According to SevenNet-0 (machine-learned potential), Nb$_{2}$SnO$_{6}$ (P$\bar{3}$m1) has a lowest optical-branch frequency at the BZ center (negative for an imaginary mode) of 13.61 cm-1. At the MACE-MPA-0+D3(BJ) (machine-learned potential) level, TiF$_{2}$Br$_{2}$ (Cmmm) (-0.8% isotropic strain within the (010) plane) shows a lowest optical-branch frequency at the BZ center (negative for an imaginary mode) of 56.85 cm-1. At the PET-OMAD-S (machine-learned potential) level, Al$_{6}$PAs$_{5}$ (P3m1) shows a lowest optical-branch frequency at the BZ center (negative for an imaginary mode) of 44.07 cm-1. According to PET-MAD-S 1.6 (machine-learned potential), CuPt-ordered InGaSb$_{2}$ (R3m) (-1.6% isotropic strain within the (0001) plane) has a lowest optical-branch frequency at the BZ center (negative for an imaginary mode) of 39.54 cm-1. At the DFT (PBEsol) level, 4H-silicon carbide (P6$_{3}$mc) (+1% isotropic strain within the (10$\bar{1}$0) plane) shows a lowest optical-branch frequency at the BZ center (negative for an imaginary mode) of 187.6 cm-1 and an average high-frequency dielectric constant of 7.259. Experimentally, unstrained SiC (4H, P63mc) has an electronic permittivity of 6.56 (in the basal plane). At the DFT (PBE) level, Sc2CO (P3m1) (on the lattice of Ga2CO) shows a lowest optical-branch frequency at the BZ center (negative for an imaginary mode) of 138.0 cm-1. At the SevenNet-l3i5 (machine-learned potential) level, RuZr$_{2}$N$_{3}$ (P$\bar{3}$m1) shows a lowest optical-branch frequency at the BZ center (negative for an imaginary mode) of -153.5 cm-1. At the PBE+D3(BJ) level, 1T-tin diselenide (-1% isotropic strain within the (0001) plane) shows a lowest optical-branch frequency at the BZ center (negative for an imaginary mode) of 123.2 cm-1. According to PET-OMat-S (machine-learned potential), Co2MoVSb4 (P-6m2) has a lowest optical-branch frequency at the BZ center (negative for an imaginary mode) of 78.14 cm-1. At the DFT (PBEsol) level, KPb$_{2}$PCl$_{2}$ (P$\bar{6}$m2) (at 4 GPa) shows a lowest optical-branch frequency at the BZ center (negative for an imaginary mode) of 52.35 cm-1. According to PET-OMAD-S (machine-learned potential), HgZn$_{3}$S$_{2}$Se$_{2}$ (P3m1) has a lowest optical-branch frequency at the BZ center (negative for an imaginary mode) of 27.75 cm-1. According to DFT (PBE), GaInAsSb (Pmm2) has a lowest optical-branch frequency at the BZ center (negative for an imaginary mode) of 49.92 cm-1. At the DFT (PBEsol) level, cuprite (cuprous oxide) (under uniaxial strain of +3% in the [111] direction, other dimensions fixed) shows a lowest optical-branch frequency at the BZ center (negative for an imaginary mode) of 64.71 cm-1. At the DFT (PBE) level, AuAgZn$_{2}$ (Fm$\bar{3}$m) (+2.4% isotropic strain within the (001) plane) shows a lowest optical-branch frequency at the BZ center (negative for an imaginary mode) of 103.7 cm-1. At the PET-OMAD-S (machine-learned potential) level, Hg$_{3}$S$_{2}$Se (P3m1) shows a lowest optical-branch frequency at the BZ center (negative for an imaginary mode) of 18.90 cm-1. At the r²SCAN+D3(BJ)-ATM level, InGaS$_{2}$ (R3m) shows a lowest optical-branch frequency at the BZ center (negative for an imaginary mode) of 59.40 cm-1. At the DFT-LDA level, Zn$_{2}$SeTe (P3m1) shows a lowest optical-branch frequency at the BZ center (negative for an imaginary mode) of 45.36 cm-1. According to DFT-LDA, Sn$_{4}$C$_{3}$Ge (Pmm2) has a lowest optical-branch frequency at the BZ center (negative for an imaginary mode) of -41.64 cm-1. According to PET-MAD-S 1.6 (machine-learned potential), InGaPSb (Pmm2) (+0.8% isotropic strain within the (010) plane) has a lowest optical-branch frequency at the BZ center (negative for an imaginary mode) of 65.48 cm-1. At the revPBE+D3(BJ) level, selenium (P3$_{1}$21) ((0001) biaxial strain, ε$_{∥}$ = +2.4%, ε$_{⊥}$ = 0) shows a lowest optical-branch frequency at the BZ center (negative for an imaginary mode) of 126.8 cm-1. According to GFN1-xTB (tight binding), CuPt-ordered Ga$_{2}$PAs (R3m) has a lowest optical-branch frequency at the BZ center (negative for an imaginary mode) of 58.84 cm-1. At the PET-OMAD-S (machine-learned potential) level, Cu2Nb3S6Te (Amm2) shows a lowest optical-branch frequency at the BZ center (negative for an imaginary mode) of 40.54 cm-1. According to DFT (r2SCAN), B$_{2}$AsSb (P$\bar{4}$m2) (-1% isotropic strain within the (001) plane) has a lowest optical-branch frequency at the BZ center (negative for an imaginary mode) of 160.8 cm-1. According to PET-OMAD-S (machine-learned potential), AgCuAu (I4mm) has a lowest optical-branch frequency at the BZ center (negative for an imaginary mode) of 86.80 cm-1.